DFT results

At the PET-OMat, harmonic, on a structure that the potential relaxed and DFT didn't level, cubic H₆IrNa₂Ni [Fm3̄m] (element: H) shows an rms displacement of H along one axis at 0 K from a machine-learned potential of 0.1453 Å and an rms displacement of H along one axis at 298 K from a machine-learned potential of 0.161 Å.